crystal  case  method  remark  result
B diffusion into the Mo(111) surface  1.9 B atoms/nm², from its most stable site up to 2.15 Å deep to that 2.15 to 4.3 Å deep  r²SCAN+rVV10 on rescaled rev-vdW-DF2 geometries  not checked against measurements; a host atom moved far off its site  ZPE-uncorrected overall barrier 2.24 eV
a-InGaO (In:Ga = 3:1)  O atom (bonded to 3 In; 2.81 Å from the defect) at interstitial H (charge -1; as H on metal; nearest metals In at 1.8 Å, In at 2.1 Å, In at 2.8 Å, In at 2.9 Å and In at 3.5 Å)  LAK on r²SCAN geometries  such values missed their lab check; a learned potential made the glass; usually not the lowest form at this charge  ¹⁷O NMR quadrupolar coupling parameter C_Q 5.26 MHz
CoCp(CO)2 adsorbed on a free monolayer of WS2  coverage 0.72 per nm², intact  r²SCAN+rVV10  -  net atoms-in-molecules (Bader) charge on the adsorbate 0.00 e; vacuum level shift upon adsorption -0.40 eV
bare Si(100) surface, p(2×2) buckled-dimer reconstruction  reaction GaEt3 → GaEt2* + Et* (dissociative adsorption), 1.18 nm² cell  r²SCAN+rVV10  this method missed its lab check on barriers; no saddle was found; the barrier from the intact adsorbed state is unknown  forward energy barrier from the beginning of the minimum-energy path 0.00 eV
polar orthorhombic (Pca21) Hf0.5Zr0.5O2 with Y on 6.25% of the cation sites and H on 3.12% of the anion sites  stress-free, one quasi-random Hf15Zr15Y2O62H2 cell  r²SCAN+rVV10  -  effective coordination of Y atoms 6.9; mean bond distance of Y to its bonded neighbours 2.255 Å; effective coordination of Hf atoms 6.8; mean bond distance of Hf to its bonded neighbours 2.131 Å; effective coordination of Zr atoms 6.7; mean bond distance of Zr to its bonded neighbours 2.143 Å
Ni interstitial in a-Al3O3N  mean over cells' lowest sites  PBEsol on r²SCAN geometries  not checked against measurements; a learned potential made the glass; inside a band  triple donor level (3+/2+) above E_v -0.18 eV; acceptor level (0/−) above E_v 3.38 eV
cleavage of the Si–N bond of the silicon nitride cluster model Si(OH)3-NHSiH3 by HF in aqueous solution  no further explicit waters, etchant at 1 mol/L, associative path  DLPNO-CCSD(T)/CBS//B3LYP-D4 plus ωB97M-V/SMD solvation  this method missed its lab check; ωB97M-V's Si-N barriers are far below those from measured etch rates  largest free energy barrier at 25 °C measured from the reactants or any preceding minimum 60.3 kJ mol⁻¹; lg(k/s⁻¹) per bond from Eyring theory at 25 °C and c(etchant) = 1 mol/L 2.2
initially bare ZrN(100), after adsorbing 14.3 Cl per nm²  reaction 1/2 Cl2(g) → Cl(surface), 0.84 nm² cell  r²SCAN+rVV10  not checked against measurements; a rebuilt layer, which a real surface needn't reach; its electronic state is in doubt; the slab may be too thin; this coverage is unstable against its neighbours, or a lower structure was missed  ΔE_r averaged over coverage from 0 to this value -2.47 eV; average ΔE of reaction over the coverage range from 9.5 per nm² to the present coverage -1.49 eV